First-principles data

| Crystal | Symmetry | Case | Method | Remark | Result |
|---|---|---|---|---|---|
| gas-phase dissociative ionization e⁻ + Ir(EtCp)(cod) → Ir(cod) + EtCp⁺ + 2 e⁻ | - | cod: 1,5-cyclooctadiene | r²SCAN-D4//ωB97X-D3(BJ) | not checked against measurements; a ground state's spin is unsure | minimum energy thermochemically required for the reaction at 0 K 12.55 eV |
| HfO2 | - | recoiling Hf atom, monoclinic baddeleyite structure, axes a < b < c, β = 99°, bonded to 7 O, 192-atom cell at 0 K, kicked along [1 0.27 -0.19], 39° from pointing at a bonded neighbour, on a line that passes 0.9 Å from the O atom 4.3 Å ahead, one trajectory after a recoil of 11.9 eV | DFT (r2SCAN) | not checked against measurements; may be off, as a trajectory didn't conserve energy well | maximum potential energy along the trajectory relative to the perfect crystal 9.62 eV |
| iPr-amd adsorbed on Co(0001) | - | iPr-amd: N,N'-diisopropylacetamidinate | rev-vdW-DF2 | this method missed its lab check | reaction energy to form it from the gases CH4, NH3 and H2 5.38 eV |
| reaction Mo(acac)3(g) + 9/4 Zn(C2H5)2(g) → Mo(s) + 9/4 Zn(g) + 9/4 CHCCCH(g) + 9/2 C2H4(g) + 6 CO(g) + 21/2 H2(g) | - | acac: acetylacetonate | ωB97M(2) with measured sublimation enthalpies | the same calculation in ωB97M-V missed its lab check | ΔH(298 K) of reaction 21.54 eV |
| Cl interstitial in 2:1:1 (In:Ga:Zn) amorphous In-Ga-Zn oxide | - | at a site where it rests at charge -1 as a chloride ion, with Cl bonded to Zn at 2.53 Å, Ga at 2.58 Å, In at 2.68 Å, Fermi level at the conduction band minimum, against ½Cl2 | hybrid DFT (HSE06) | a learned potential made the glass; not checked against measurements; one site in one model | formation energy in charge state -1 -0.29 eV |
| α-cristobalite SiO2(101) with 4.9 single silanols per nm² | - | reaction O-SiMe2(NMe2)* + O3 → O-SiMe(NMe2)(CH2-OOOH)* (oxidant's insertion; following O-H* + SiMe2(NMe2)2 → O-SiMe2(NMe2)* + HNMe2; the grafted Si is bonded to one O of the surface), 1.63 nm² cell | r²SCAN+rVV10 | not checked against measurements; an electron probably moves on adsorption; the surface has already gained unpaired spins | E_ads of the unreacted molecule (negative = bound) -0.55 eV |
| SiO2 on Si0.75Ge0.25(001) coherently strained to Si | - | Si dangling bond (backed by two Si and one Ge, a model of the Pb1 centre) near the interface, 1.0 Å into the Si0.75Ge0.25 from interface 1, total charge 0, reaction: Si• + HF → Si-F + H | HSE06 + transition-state theory with a kT/h prefactor | one path at one site in one model; a route with other bond changes is lower; an end point may not be fully relaxed; more than one step, with one saddle converged; not checked against measurements | log10 of the ZPE-corrected reverse rate constant in s⁻¹ at 125 °C -3.2; log10 of the ZPE-corrected reverse rate constant in s⁻¹ at 400 °C 3.6 |
| an N dangling bond (backed by three Ga) with added H near the interface of SiO2 on the polar faces of GaN | - | 1.1 Å into the GaN from interface 2, the N face, (000-1), of GaN against SiO2 | HISS | one site in one model; a lower structure may be missing; not checked against measurements | Eb(H) at constant q = 0 (vs. free H atom, Eb > 0 means bound) 4.73 eV; energy cost of removing the bound H as a free atom with the Fermi energy at the valence band edge Ev of GaN 4.73 eV; H binding energy Eb (free-atom reference, positive if bound, EF at GaN midgap) 4.73 eV; energy cost of removing the bound H as a free atom with EF at the conduction band edge of GaN 2.92 eV |
| CoSi2 | Fm-3m, No. 225 | fluorite-type structure, in uniaxial strain normal to (111), lateral lattice held | DFT (r2SCAN) | - | small-strain constrained modulus 336 GPa |
| sinoite (Si2N2O) | - | missing N atom, charge 0, spin 1/2, about C1 symmetry, nucleus: N with 3 Si at 1.71 to 1.72 Å, 4.67 Å from the atom with the most spin | r²SCAN on HSE06 geometries | a lower, rearranged state exists; the state is in doubt; in a test radical the isotropic part was over 25% off the all-electron value | isotropic hyperfine parameter A_iso of ¹⁴N 14.8 MHz; dipolar hyperfine coupling T of ¹⁴N (A∥ = A_iso + 2T) 2.90 MHz |
| tetragonal HfO2:Ti (P42/nmc, Ti at 6.25% of cations) | - | clamped to the polar phase's (111) plane at 0% biaxial strain, in its own lowest orientation, one quasi-random Hf30Ti2O64 cell | r²SCAN+rVV10 | this method missed its lab check | energy referenced to the polar Pca21 film 58.2 meV per formula unit |
| BHF_ads on rhodium (211) | - | - | r²SCAN+rVV10//rev-vdW-DF2 | the same calculation in rev-vdW-DF2 missed its lab check; some starts fell apart, so it may be short-lived; the slab's lower magnetic state isn't used | reaction energy to form it from the gases BH3, HF and H2 -2.58 eV |
| amorphous multicomponent oxide with In, Ga and Zn cations in a mole ratio of 2:2:1 | - | O atom (neighbours Ga at 1.87 Å (which has 4 O), Zn at 1.97 Å (4 O), Zn at 2.07 Å (5 O), In at 2.36 Å (6 O)), defect-free, quenched sample 7 | HSE06 ΔSCF on r²SCAN geometries | not checked against measurements; a learned potential made the glass | O 1s core-level binding energy shift relative to the O average in the defect-free film 0.24 eV |
| single Rh atom on free-standing ML 1H-WS2 with one empty S column | - | where it lands, in a periodic sheet of 79 atoms | HSE06+rVV10 on r²SCAN+rVV10 geometries | - | HOMO level, with the atom-side vacuum level as zero -5.99 eV; absolute LUMO level on the vacuum scale, atom side -4.08 eV |
| amorphous multicomponent oxide with In, Ga and Zn cations in a mole ratio of 1:3:6 | - | O atom (bonded to 3 Ga; 2.95 Å from the defect) at interstitial H (charge +1; as a hydroxyl; nearest metals Zn at 2.4 Å, Ga at 2.5 Å, Zn at 2.6 Å, Zn at 2.8 Å and Zn at 2.9 Å) | LAK on r²SCAN geometries | such values missed their lab check; a learned potential made the glass | ¹⁷O QCC (C_Q) 5.22 MHz |
| Al3Sc | Pm-3m, No. 221 | free-standing 0.47 nm thick (111) film, 2 atomic layers | PBEsol on rescaled r²SCAN geometries | this method missed its lab check on elements' work functions | work function 4.10 eV |